| formula | space group | theory | remark | calculated density [g/cc] |
|---|---|---|---|---|
| Ir₂La₅ | C2/c, no. 15 | r²SCAN | - | 8.36 |
| ordered Mg₀.₅Cd₀.₅S | P3m1, no. 156 | r²SCAN | elastically unstable | 3.85 |
| Ti₂CaSb₂O | P4/mmm, no. 123 | r²SCAN | elastically unstable | 5.15 |
| Ga₉ZnZr₂ | P4/mmm, no. 123 | r²SCAN | - | 7.09 |
| WCaON₂ | Pmc2₁, no. 26 | r²SCAN | - | 6.93 |
| Ta₄FeTe₄ | Pbam, no. 55 | r2SCAN+rVV10 | - | 9.11 |
| La2Cu6P3 | P-62m | r²SCAN | - | 6.91 |
| CoCrSi₂ | P2₁, no. 4 | r²SCAN | - | 6.14 |
| UAu2Al2 | P4/nmm | r²SCAN | - | 11.4 |
| Ga₃PdSc₂ | Fmmm, no. 69 | r²SCAN | - | 6.42 |
| Bi₁₀Ca₁₁ | I4/mmm, no. 139 | r2SCAN+rVV10 | - | 6.37 |
| Ru₂TaHf | Fm3̄m, no. 225 | r²SCAN | - | 14.4 |
| CaCu5In2 | Immm | r²SCAN | - | 6.95 |
| Cd₂HgO₃ | R3̄m, no. 166 | r²SCAN | elastically unstable | 8.68 |
| Co₂La₅Te | I4/mcm, no. 140 | r²SCAN | - | 6.95 |
| Bi₂Ti₇ | P6̄2m, no. 189 | r²SCAN | - | 7.18 |